First-principles data

| compound | case | theory | remark | result |
|---|---|---|---|---|
| (110)-oriented silicon in which every top surface atom carries one H atom | etch step (*Si)(*SiH)2SiH + HBr(g) → (*Si)(*SiH)SiHBr + *SiH2 (HBr breaking the Si-Si chain bond), 1.25 nm² surface cell | HSE06-D3(BJ)//r2SCAN+rVV10 with a CCSD(T) cluster correction | r2SCAN+rVV10 missed its lab check on barriers | barrier height ΔE‡ above the adsorbed pre-reaction complex 1.86 eV; E(TS) − E(separated reactants) 1.70 eV; backward activation energy Ea,b 1.64 eV; Ea,overall (largest value of later-state energy minus earlier-state energy) 1.86 eV |
| amorphous oxide of In and Ga in the atomic ratio 1:1 | Ga atom (bonded to 4 O; 3.52 Å from the defect) at interstitial H (charge +1; as a hydroxyl; nearest metals In at 2.6 Å, Ga at 2.8 Å, In at 2.8 Å, Ga at 3.0 Å and Ga at 3.0 Å) | HSE06 on r2SCAN geometries | such values missed their lab check; a learned potential made the glass | ⁷¹Ga NMR quadrupolar coupling parameter C_Q 18.9 MHz |
| OH on EtCp-precovered Ir(111) (1.9 EtCp/nm²) | surface cell area 1.61 nm² | RPBE//rev-vdW-DF2 | the same calculation in rev-vdW-DF2 missed its lab check on clean surfaces | formation energy with H₂O(g) and H₂(g) as reference states 0.77 eV |
| a free-standing (110) film of 6 cation layers cut from tetragonal (P42/nmc) ZrO2 | indexed on a 3.6 × 3.6 × 5.2 Å cell, with 2 HCl taken up on each face per 26 Å² cell | PBEsol on r2SCAN+rVV10 geometries | not checked against measurements; it may have no barrier to the lower form; only metastable | specific surface energy (mean of both faces, relative to the crystal and free HCl at 0 K) 0.0 J/m2; ΔE vs. bulk m-phase (P21/c) and free HCl at 0 K 72.4 meV per cation; energy of adsorption on the initially bare film, per HCl (negative when energetically favoured) -1.525 eV |
| gaseous BClI⁺ | singlet, cation of: chloroiodoboron | ωB97X-D3(BJ) | - | Hirshfeld partial charge on boron 0.31 e; Hirshfeld partial charge on chlorine 0.25 e; Hirshfeld partial charge on iodine 0.44 e |
| free-standing Hf₀.₅Zr₀.₅O₂ slab (parent phase: polar orthorhombic Pca21, orientation: (101), cation layers: 8) | polar axis: c, ordering: alternate Hf and Zr planes, adsorbate loading per face: 4 H₂O per 37 Å² | one-shot HSE06 on r2SCAN+rVV10 orbitals and geometries | not checked against measurements; includes the effect of the field from its faces' net charge; it may have no barrier to the lower form; only metastable | surface excess energy per unit area relative to the parent crystal and gaseous H₂O at 0 K, averaged over both sides -0.227 J/m2; ΔE vs. bulk m-phase (P21/c) and free H₂O at 0 K 0.8 meV per cation |
| fluorinated silicate glass (SiOF) containing 7 at.% F (Si₃₆F₈O₆₈ cell) | one Xe atom | rev-vdW-DF2 on r2SCAN+rVV10 geometries | not checked against measurements; the glass is a bond-switching model | 5-cell median of the bottleneck energy on the easiest permeation path through the glass, relative to the permeant in vacuum 1.49 eV; median diffusion barrier over 5 cells (highest point on the lowest-barrier path through the glass, relative to the lowest-energy site) 1.68 eV |
| thermal RuAl ALD with the Ru(CO)₅–Al(N(CH₃)₂)3–H₂ pulse sequence on the Al-terminated RuAl(100) starting surface | doses: 10 Pa for 2 s then 100 Pa for 10 s then 100 Pa for 10 s, with 5 s purges | a mean-field microkinetic model on rev-vdW-DF2 (worse than guessing on published processes) | this model missed its lab check; growth from the precursor alone may be false; the model has no sink for the precursor's carbon, so any that stays limits growth; no growth of RuAl, with solid Al2O3 favoured; that may be false, as this functional puts deposition too far uphill; the co-reactant alone keeps depositing its own metal; not yet steady | net Al GPC at 300 °C -0.025 atoms/nm²; net Ru GPC at 300 °C 0.00 atoms/nm² |